Simulation summary

At the r2SCAN+rVV10 level, NbSeF9 in R3 shows a G of 8 GPa and a Young's modulus (Y) of 21 GPa.

According to r2SCAN, orthorhombic Ge1 Ir3 Si2 in Pnma, no. 62 has a G of 94 GPa and a Young's modulus (Y) of 246 GPa.

At the r2SCAN+U level, Li4Mn11O24 in C2/m shows a G of 50 GPa and a Young's modulus (Y) of 123 GPa.

According to PBEsol, Mg(NO3)2 in Pa-3 has a G of 13 GPa and a Young's modulus (Y) of 36 GPa.

At the r2SCAN+U level, triclinic Ca2 O9 Ti5 in P-1, no. 2 shows a G of 90 GPa and a Young's modulus (Y) of 229 GPa.

According to r2SCAN, orthorhombic Li1 N3 Zr2 in Immm, no. 71 has a G of 123 GPa and a Young's modulus (Y) of 303 GPa.

According to r2SCAN, Y3SnN in P63/mmc has a G of 42 GPa and a Young's modulus (Y) of 105 GPa.

At the r2SCAN level, orthorhombic Ag3 Pd1 in Pmm2, no. 25 shows a G of 35 GPa and a Young's modulus (Y) of 96 GPa.

At the r2SCAN+rVV10 level, monoclinic Ca1 Lu2 Te6 Zr1 in C2/m, no. 12 shows a G of 22 GPa and a Young's modulus (Y) of 53 GPa.

At the r2SCAN level, orthorhombic B16 Hf1 V15 in Pmm2, no. 25 shows a G of 239 GPa and a Young's modulus (Y) of 557 GPa.

According to r2SCAN, triclinic Lu15 Ni1 O40 Sc1 Ti7 in P1, no. 1 has a G of 54 GPa and a Young's modulus (Y) of 143 GPa.

According to r2SCAN, Ni3GaAlSi4 in Imm2 has a G of 75 GPa and a Young's modulus (Y) of 193 GPa.